Calculated properties

Compound  Space group  Case  Theory  Remark  K0 [GPa]
Mg2ZrAg  I4/mmm, no. 139  -  PET-OMat-S (machine-learned potential)  -  68
Nb8Os  I4/mmm  -  PET-OMat-S (machine-learned potential)  -  191
Mo2Cr3C2  C2/m, no. 12  -  HSE  -  344
SnSe2 (tin(IV) selenide)  Pbca, no. 61  -  GGA-PBEsol  -  30
Zr3Bi2Ga  Cmcm  -  r²SCAN  -  93
La3RhCd3Sn2  P-62m, no. 189  -  PET-MAD-S 1.6 (machine-learned potential)  -  57
Sc2Rh4CdAl  P4/mmm, no. 123  -  r²SCAN  -  166
Mg3HgS2Se2  R3m, no. 160  -  SevenNet-0 (machine-learned potential)  -  48
RuBi2  Fm-3m, no. 225  -  GGA-PBEsol  -  105
HfRuCl6  P-31m, no. 162  -  rev-vdW-DF2  -  15
Co4PtCu  P-6, no. 174  -  DFT-LDA  -  256
Sr2CoAuIn4  Amm2  -  MACE-MPA-0 (machine-learned potential)  -  45
Mg2BeZn2Te5  I-4m2, no. 119  -  PET-MAD-S 1.6 (machine-learned potential)  -  43
Ba3Ga2Ge2  Immm, no. 71  -  PET-MAD-S 1.6 (machine-learned potential)  -  37
Pd2Ni2In2BiSb  Pm, no. 6  -  PET-OMat-S (machine-learned potential)  -  92
NbAu3  Pmmn  -  SevenNet-0 (machine-learned potential)  -  163
CuCo2Al3  I4/mmm, no. 139  -  PET-OMat-S (machine-learned potential)  -  152
CaCu  Pm-3m, no. 221  -  PET-OMAD-S (machine-learned potential)  -  42
Ca4HgPb2  R-3m, no. 166  -  r²SCAN  -  34
Sn3S2Se  C2/c  -  r²SCAN  -  52
Mo2IrAg2Pt3  Pmm2, no. 25  constrained to the Mo2IrCo2Pt3 lattice  r²SCAN  -  362
Al5Sc3  Cmmm, no. 65  -  PET-OMAD-S (machine-learned potential)  -  66
Nb2Au  C2/m, no. 12  -  PET-OMat-S (machine-learned potential)  -  156
ZnHg3STe3  Pmm2, no. 25  -  Stillinger-Weber (force field)  -  50
Ca2CoPt3  C2/m, no. 12  -  GGA-PBEsol  -  136
Co2NiPtAl4  Pmm2  -  HSE  doubtful  166
Sr4Mg5La  P4/mmm  -  GGA-PBEsol  -  24
TaWV2C4  C2/m, no. 12  constrained to the ZrWV2C4 lattice  GGA-PBEsol  -  286
HgCdSeTe  P-4m2, no. 115  -  PET-OMat-S (machine-learned potential)  -  38
LiGaSTe  Cc, no. 9  -  GGA-PBEsol  -  37
C4H5NO4S  P-1, no. 2  -  MACE-MPA-0+D3(BJ) (machine-learned potential)  -  20
ZnInPTe  R3m, no. 160  -  N12  -  58